Computed values

* La-Pt compound La3Pt4 (space group No. 148): r²SCAN principal component of the electric field gradient at the lanthanum site -5.35 ×10²¹ V/m², asymmetry parameter of the electric field gradient at La 0.71, modulus of the lanthanum nuclear quadrupole coupling e²Qq/h 26.7 MHz, max. NQR freq. (La) 5.40 MHz
* Ba6Br2I3P (space group No. 12): r2SCAN+rVV10 principal component of the electric field gradient at the phosphorus site 0.26 ×10²¹ V/m², asymmetry parameter of the electric field gradient at P 0.83, principal component of the electric field gradient at the bromine site 0.16 ×10²¹ V/m², asymmetry parameter of the electric field gradient at Br 0.98, modulus of the bromine nuclear quadrupole coupling e²Qq/h 1.21 MHz, max. NQR freq. (Br) 0.695 MHz
* KBaCoH6 (space group F-43m): r²SCAN principal component of the electric field gradient at the potassium site 0.00 ×10²¹ V/m², principal component of the electric field gradient at the barium site 0.00 ×10²¹ V/m², principal component of the electric field gradient at the cobalt site 0.00 ×10²¹ V/m², principal component of the electric field gradient at the hydrogen site 0.98 ×10²¹ V/m², asymmetry parameter of the electric field gradient at H 0.14, modulus of the hydrogen nuclear quadrupole coupling e²Qq/h 0.068 MHz
* magnesium nickel germanide (MgNiGe2) (space group No. 63): r²SCAN principal component of the electric field gradient at the magnesium site -1.62 ×10²¹ V/m², asymmetry parameter of the electric field gradient at Mg 0.89, modulus of the magnesium nuclear quadrupole coupling e²Qq/h 7.81 MHz, max. NQR freq. (Mg) 2.10 MHz, principal component of the electric field gradient at the nickel site -0.45 ×10²¹ V/m², asymmetry parameter of the electric field gradient at Ni 0.25
* ordered Cd0.5Zn0.5S (space group No. 156): r²SCAN principal component of the electric field gradient at the cadmium site -0.89 ×10²¹ V/m², asymmetry parameter of the electric field gradient at Cd 0.00, principal component of the electric field gradient at the zinc site -0.84 ×10²¹ V/m², asymmetry parameter of the electric field gradient at Zn 0.00, modulus of the zinc nuclear quadrupole coupling e²Qq/h 2.48 MHz, max. NQR freq. (Zn) 0.745 MHz
* ordered SrSn0.5Ge0.5 (space group No. 38): r²SCAN principal component of the electric field gradient at the tin site -20.5 ×10²¹ V/m², asymmetry parameter of the electric field gradient at Sn 0.63, principal component of the electric field gradient at the germanium site -11.5 ×10²¹ V/m², asymmetry parameter of the electric field gradient at Ge 0.56, modulus of the germanium nuclear quadrupole coupling e²Qq/h 54.7 MHz, max. NQR freq. (Ge) 8.88 MHz
* Hf-Nb-Ru compound HfNbRu2 (space group No. 123): r²SCAN principal component of the electric field gradient at the hafnium site 2.36 ×10²¹ V/m², asymmetry parameter of the electric field gradient at Hf 0.00, modulus of the hafnium nuclear quadrupole coupling e²Qq/h 192 MHz, max. NQR freq. (Hf) 41.2 MHz, principal component of the electric field gradient at the niobium site -0.13 ×10²¹ V/m², asymmetry parameter of the electric field gradient at Nb 0.00
* Cl10Cs3NRe2 (space group No. 139): r2SCAN+rVV10 principal component of the electric field gradient at the rhenium site -20.4 ×10²¹ V/m², asymmetry parameter of the electric field gradient at Re 0.00, modulus of the rhenium nuclear quadrupole coupling e²Qq/h 955 MHz, max. NQR freq. (Re) 286 MHz, principal component of the electric field gradient at the nitrogen site -5.30 ×10²¹ V/m², asymmetry parameter of the electric field gradient at N 0.00
* Ni-Zn-In compound Ni3Zn2In (space group No. 123): r²SCAN principal component of the electric field gradient at the zinc site 0.47 ×10²¹ V/m², asymmetry parameter of the electric field gradient at Zn 0.00, modulus of the zinc nuclear quadrupole coupling e²Qq/h 1.39 MHz, max. NQR freq. (Zn) 0.416 MHz, principal component of the electric field gradient at the indium site -4.44 ×10²¹ V/m², asymmetry parameter of the electric field gradient at In 0.00
* Ni-Cu-Sn compound NiCuSn2 (space group No. 164): r²SCAN principal component of the electric field gradient at the nickel site -2.80 ×10²¹ V/m², asymmetry parameter of the electric field gradient at Ni 0.00, modulus of the nickel nuclear quadrupole coupling e²Qq/h 11.0 MHz, max. NQR freq. (Ni) 5.49 MHz, principal component of the electric field gradient at the copper site -5.48 ×10²¹ V/m², asymmetry parameter of the electric field gradient at Cu 0.00
* POBr3 (space group Pnma): r2SCAN+rVV10 principal component of the electric field gradient at the phosphorus site -6.49 ×10²¹ V/m², asymmetry parameter of the electric field gradient at P 0.04, principal component of the electric field gradient at the oxygen site 7.47 ×10²¹ V/m², asymmetry parameter of the electric field gradient at O 0.07, modulus of the oxygen nuclear quadrupole coupling e²Qq/h 4.63 MHz, max. NQR freq. (O) 1.39 MHz
* strontium lead arsenide (SrPb2As2) (space group No. 166): r2SCAN+rVV10 principal component of the electric field gradient at the arsenic site -5.36 ×10²¹ V/m², asymmetry parameter of the electric field gradient at As 0.00, modulus of the arsenic nuclear quadrupole coupling e²Qq/h 40.3 MHz, max. NQR freq. (As) 20.1 MHz
* As2Sb2Ti3Zr (space group No. 156): r²SCAN principal component of the electric field gradient at the zirconium site -1.44 ×10²¹ V/m², asymmetry parameter of the electric field gradient at Zr 0.00, modulus of the zirconium nuclear quadrupole coupling e²Qq/h 6.14 MHz, max. NQR freq. (Zr) 1.84 MHz
* VCuSi2 (space group P4/nmm): r²SCAN principal component of the electric field gradient at the vanadium site -2.73 ×10²¹ V/m², asymmetry parameter of the electric field gradient at V 0.00, modulus of the vanadium nuclear quadrupole coupling e²Qq/h 3.43 MHz, max. NQR freq. (V) 0.736 MHz, principal component of the electric field gradient at the copper site 1.87 ×10²¹ V/m², asymmetry parameter of the electric field gradient at Cu 0.00
* barium magnesium oxide (BaMgO2) (space group No. 63): r²SCAN principal component of the electric field gradient at the barium site 5.58 ×10²¹ V/m², asymmetry parameter of the electric field gradient at Ba 0.64, modulus of the barium nuclear quadrupole coupling e²Qq/h 31.8 MHz, max. NQR freq. (Ba) 17.0 MHz, principal component of the electric field gradient at the magnesium site -0.43 ×10²¹ V/m², asymmetry parameter of the electric field gradient at Mg 0.19
* C12H16FeN2O8 (space group No. 2): r2SCAN+rVV10 principal component of the electric field gradient at the nitrogen site -7.24 ×10²¹ V/m², asymmetry parameter of the electric field gradient at N 0.21, modulus of the nitrogen nuclear quadrupole coupling e²Qq/h 3.58 MHz, max. NQR freq. (N) 2.87 MHz, principal component of the electric field gradient at the iron site 18.7 ×10²¹ V/m², asymmetry parameter of the electric field gradient at Fe 0.33
* C10H9Cl2NO3 (space group No. 2): r2SCAN+rVV10 principal component of the electric field gradient at the nitrogen site -7.29 ×10²¹ V/m², asymmetry parameter of the electric field gradient at N 0.38, modulus of the nitrogen nuclear quadrupole coupling e²Qq/h 3.60 MHz, max. NQR freq. (N) 3.04 MHz
* AgS2ScSeSn (space group No. 63): r²SCAN principal component of the electric field gradient at the tin site 14.9 ×10²¹ V/m², asymmetry parameter of the electric field gradient at Sn 0.93, principal component of the electric field gradient at the selenium site -16.2 ×10²¹ V/m², asymmetry parameter of the electric field gradient at Se 0.21, principal component of the electric field gradient at the sulfur site 8.23 ×10²¹ V/m², asymmetry parameter of the electric field gradient at S 0.16
* Hf2TiSe4 (space group C2/m): r²SCAN principal component of the electric field gradient at the hafnium site -12.0 ×10²¹ V/m², asymmetry parameter of the electric field gradient at Hf 0.09, modulus of the hafnium nuclear quadrupole coupling e²Qq/h 977 MHz, max. NQR freq. (Hf) 209 MHz, principal component of the electric field gradient at the titanium site -2.57 ×10²¹ V/m², asymmetry parameter of the electric field gradient at Ti 0.75
* TlAlCr2O8 (space group C2/m): r²SCAN principal component of the electric field gradient at the thallium site -9.34 ×10²¹ V/m², asymmetry parameter of the electric field gradient at Tl 0.07, principal component of the electric field gradient at the aluminum site 0.22 ×10²¹ V/m², asymmetry parameter of the electric field gradient at Al 0.48, modulus of the aluminum nuclear quadrupole coupling e²Qq/h 0.778 MHz, max. NQR freq. (Al) 0.224 MHz
* FN2Sr2 (space group No. 15): r²SCAN principal component of the electric field gradient at the strontium site -5.28 ×10²¹ V/m², asymmetry parameter of the electric field gradient at Sr 0.85, modulus of the strontium nuclear quadrupole coupling e²Qq/h 38.9 MHz, max. NQR freq. (Sr) 6.09 MHz, principal component of the electric field gradient at the nitrogen site -4.62 ×10²¹ V/m², asymmetry parameter of the electric field gradient at N 0.40
* Tl2UBr2Cl4 (space group C2/m): r2SCAN+U principal component of the electric field gradient at the chlorine site 1.92 ×10²¹ V/m², asymmetry parameter of the electric field gradient at Cl 0.30, modulus of the chlorine nuclear quadrupole coupling e²Qq/h 3.80 MHz, max. NQR freq. (Cl) 1.93 MHz
* La-Au-Sn compound La2Au3Sn (space group No. 25): r²SCAN principal component of the electric field gradient at the tin site 14.1 ×10²¹ V/m², asymmetry parameter of the electric field gradient at Sn 0.33
* AuCuSbTe (space group No. 166): r²SCAN principal component of the electric field gradient at the copper site 1.86 ×10²¹ V/m², asymmetry parameter of the electric field gradient at Cu 0.00, modulus of the copper nuclear quadrupole coupling e²Qq/h 9.90 MHz, max. NQR freq. (Cu) 4.95 MHz, principal component of the electric field gradient at the tellurium site 2.87 ×10²¹ V/m², asymmetry parameter of the electric field gradient at Te 0.00